First-principles data

At the r2SCAN+rVV10 level, the rhodium(111)–zircon-type zirconium silicate (100) interface shows an interfacial spacing d of 2.01 angstrom. According to r2SCAN+rVV10, the V3B2(100)/strontium titanate (110) interface has a closest atomic contact across the interface of 1.93 angstrom and an interfacial dipole shift of -0.253 eV. According to r2SCAN+rVV10 with HSE06 band edges, rhombohedral alumina(0001) with a distrontium germanide (010) overlayer, fit 2 has a valence band lineup (film measured from the substrate) of 6.13 eV and a conduction band lineup (film measured from the substrate) of -1.28 eV. According to r2SCAN+rVV10, the AgLaOS(001)/tetragonal lead titanate (100) interface has a separation work of 1.26 J m⁻², a closest atomic contact across the interface of 2.46 angstrom and an interfacial dipole shift of -1.68 eV.